First-principles data

Within DFT-r2SCAN, a neutral native Lu interstitial in Ra2LuSbO6 in Fm-3m (periodic cell with 30 atoms) (remark: doubtful: the moment doesn't fit the electron count, so bands are partly filled on this k-mesh) is found to have a calculated widest band gap in the vicinity of the Fermi level of 1.941 eV and a calculated HOMO-LUMO gap of 0.000 eV. Cu substituting for Zn in CdZnI4 in P-4m2 (1 in 4) was studied in DFT-PBEsol, where its calculated widest band gap in the vicinity of the Fermi level equals 1.811 eV and its calculated HOMO-LUMO gap equals 0.000 eV. K2Na2SSe in P4mm was studied in DFT-HSE06, where its calculated widest band gap in the vicinity of the Fermi level equals 3.184 eV and its calculated HOMO-LUMO gap equals 3.184 eV. Within SCAN, Pb6S2Se3Te in P3m1 is found to have a calculated widest band gap in the vicinity of the Fermi level of 0.654 eV and a calculated HOMO-LUMO gap of 0.654 eV. Within GAM, W substituting for Cd in CdIn2O4 (cadmium indium oxide) in I4_1/amd (on 1 of 4 sublattice sites) is found to have a calculated widest band gap in the vicinity of the Fermi level of 0.571 eV and a calculated HOMO-LUMO gap of 0.000 eV. Pb substituting for Zn in Zn2SiO4 in I-42d (1 in 8) was studied in TM, where its calculated widest band gap in the vicinity of the Fermi level equals 2.254 eV and its calculated HOMO-LUMO gap equals 2.254 eV. As measured, undoped Zn2SiO4 (willemite, R-3) has a band gap of 5.4 eV. Cd substituting for Hg in HgZnS2 (mercury zinc sulfide) in Pmc2_1 (12.5% Cd substitution) was studied in DFT-HSE06, where its calculated widest band gap in the vicinity of the Fermi level equals 1.712 eV and its calculated HOMO-LUMO gap equals 1.712 eV. Ga substituting for Hg in Cd3HgS4 (cadmium mercury sulfide) in Pm (on 1 of 4 sublattice sites) was studied in DFT-r2SCAN, where its calculated widest band gap in the vicinity of the Fermi level equals 1.153 eV and its calculated HOMO-LUMO gap equals 0.000 eV. In substituting for Ti in SrTiSi2O7 in Cmcm (1 in 4) was studied in DFT (LDA) (remark: doubtful), where its calculated widest band gap in the vicinity of the Fermi level equals 3.339 eV. Within OFR2, Eu substituting for Gd in GdCuO2 (gadolinium copper oxide) in P6_3/mmc (on 1 of 8 sublattice sites) is found to have a calculated widest band gap in the vicinity of the Fermi level of 1.967 eV and a calculated HOMO-LUMO gap of 0.116 eV. Si substituting for N in AgH4WNS4 in I-4 (on 1 of 4 sublattice sites) was studied in HSE06+D3(BJ), where its calculated widest band gap in the vicinity of the Fermi level equals 2.522 eV and its calculated HOMO-LUMO gap equals 0.000 eV. Within WC, Be3ZnS2Se2 in Cmm2 is found to have a calculated widest band gap in the vicinity of the Fermi level of 2.534 eV and a calculated HOMO-LUMO gap of 2.534 eV.